Simulation summary

Within r2SCAN, Mg5Sn3(CN2)2N6 in R-3m (remark: without LO-TO splitting) is found to have a highest zone-center phonon frequency of 2304 cm-1.
Within the Boltzmann equation for a metal (on r²SCAN's electron-phonon coupling, with PBEsol's spin-orbit correction), Hf4B4BiS in No. 187 (spin-orbit: if heavy) is found to have a phonon-limited resistivity at 300 K of 21.51 μΩ cm, a phonon-limited resistivity at 300 K along the best direction in r2SCAN, with any correction for spin-orbit coupling of 15.54 μΩ cm, a ratio of the highest to the lowest resistivity by direction in r2SCAN, with any correction for spin-orbit coupling of 5.95, a mean free path of electrons at 300 K in r2SCAN, with any correction for spin-orbit coupling of 9.7 nm, a Drude lifetime of the electrons at 300 K in r2SCAN, with any correction for spin-orbit coupling of 13.0 fs and a resistivity at 300 K of a square wire 8 nm wide in r2SCAN, with any correction for spin-orbit coupling of 27.4 μΩ cm.
Within r2SCAN, ordered Ge0.3125Si0.6875 in No. 1 is found to have a formation energy of 0.0 eV/atom.
Within r²SCAN+rVV10, Li2InSb in Fm-3m is found to have a shear modulus of 26 GPa and a Young's modulus of 62 GPa.
Within r²SCAN+rVV10, the (001) surface of Hf2Au3 in I4/mmm is found to have a work function of 5.1 eV.
ScTi3Zn4 (100) in No. 229 was studied in PBEsol, where its surface energy equals 2.0 J/m2.
BC20BrF14 in No. 2 was studied in r²SCAN+D4, where its net magnetic moment equals 0.0 μB/atom.
MgBe5As2Se3 in No. 44 (bands: hse06, direction: fastest, kelvin: 300, field: 100, length: 50) was studied in ensemble Monte Carlo (on r²SCAN's valleys corrected by HSE06), where its electron mobility along the field by Monte Carlo equals 340 cm²/(V s).
C in Immm was studied in strained cells' stresses (r²SCAN+rVV10), where its longitudinal modulus, as AMSET was given it equals 95 GPa.
Ni2Al5Te2 in No. 164 was studied in r²SCAN+rVV10, where its formation energy equals -0.5 eV/atom.
Within G0W0 from r²SCAN, GaAl2Bi2 in I-4 (start: r²SCAN) is found to have a lifetime of electrons at 2 eV by G0W0 of 16.1 fs, an inelastic mean free path of electrons at 2 eV by G0W0 of 7.0 nm, a lifetime of holes at 2 eV by G0W0 of 2.8 fs, an inelastic mean free path of holes at 2 eV by G0W0 of 1.1 nm and an inelastic mean free path of electrons at 5 eV by G0W0 of 1.5 nm.
Fe3Te in P4/nmm (double counting: fixed, bands: r2scan, kelvin: 600) was studied in r²SCAN+DMFT at 600 K with a fixed double counting, where its resistivity's change with a tenth of the assumed scattering rate equals 2 % and its paramagnet's electronic thermal conductivity at 600 K by DMFT equals 6.7 W/(m K).
Within r²SCANh, Li2W2O7 in C2 is found to have an electronic permittivity of 3.92, a lowest optical vibration at Γ of 101 cm⁻¹ and a highest vibration at Γ, with the longitudinal shift of 989 cm⁻¹.
Within r²SCAN+U, 4H-BaSrMn2O6 is found to have a largest atomic moment of 2.54 μB, a magnetisation of 0.00 T and a lead of parallel spins over the best other order of -60 meV per magnetic atom.
BaZrTeO6 in No. 149 was studied in PBE0, where its static dielectric constant equals 11.
Within Meep, on r²SCAN, NiGeTe in No. 198 is found to have a wire-grid extinction ratio at 365 nm of 32.9 dB and a wire-grid transmittance at 365 nm of 69 %.